Computed values

interface-adjacent O vacancy for o-Hf0.5Zr0.5O2(100) on a-Al2O3, 0.0 Å into the amorphous Al2O3 from interface 1 by HSE06 (remark: one site in one model; shallow levels aren't counted; a lower structure may be missing) → lowest-formation-energy charge state at the VBM of orthorhombic Hf0.5Zr0.5O2 2 e, stable charge state with the Fermi level at the CBM of orthorhombic Hf0.5Zr0.5O2 -1 e